DFT results

PBEsol run on HfNbRuZn (I4/mmm), +3.38% shear strain between [001] and [110] finished: minimum optical phonon frequency ω_min at the Γ point (imaginary modes negative) = 96.05 cm⁻¹
PBEsol on HSE06 bands with spin–orbit coupling run on Ga₃AlN₄ (Amm2), +1.5% uniaxial strain along [001] finished: electron mobility averaged over all directions at room temperature = 1624 cm²/Vs, electron mobility along the stress direction at room temperature = 1595 cm²/Vs, average μ_e perpendicular to the stress direction at room temperature = 1639 cm²/Vs, direction-averaged hole drift mobility at room temperature = 103.8 cm²/Vs, μ_h along the stress axis at room temperature = 76.93 cm²/Vs, mean transverse hole mobility μ_h (⊥ loading axis, T = 300 K) = 117.2 cm²/Vs [observed: Al0.25Ga0.75N (alloy, amorphous): electron mobility = 63.1 cm²/(V s) (film, 4.6e+10 carriers per cm³, Hall mobility, undoped, pulsed laser deposited)]
r²SCAN+rVV10 run on Hf₂ZrMoSe₈ (C2/m) (remark: not the ground state) finished: mass density = 6.674 g/cm^3, average nearest-neighbour interatomic distance = 2.631 Å, lattice constant a = 12.37 Å, b-axis length = 7.377 Å, c-axis length = 8.905 Å, interaxial angle β in the conventional cell = 133.9 deg
PBEsol run on Cs₃LaLu₂S₆ (Cm) finished: minimum optical phonon frequency ω_min at the Γ point (imaginary modes negative) = 53.39 cm⁻¹, orientationally averaged electronic relative permittivity ε_r,∞ = 5.261, long-wavelength refractive index n_∞ averaged over polarisation directions = 2.294
r2SCAN run on MgSe2 (R-3m), +1.2% biaxial strain in the (0001) plane finished: E(ε) − E(0) = 2.097 meV/atom, mean in-plane normal stress in the tension-positive convention = 1.104 GPa
LDA run on Sr2PtZn (R3m) finished: density of states within about 0.2 eV of the Fermi energy = 0.590 states/eV per atom, average Fermi velocity = 4.666 10⁵ m/s
r2SCAN run on MgZn2Sn2Se5 (R3m) finished: formation energy per atom = -0.62 eV atom⁻¹
PBEsol run on InGa₅As₃Sb₃ (P3m1), +1.6% biaxial strain in the (0001) plane finished: E(ε) − E(0) = 5.118 meV/atom, mean in-plane normal stress in the tension-positive convention = 1.849 GPa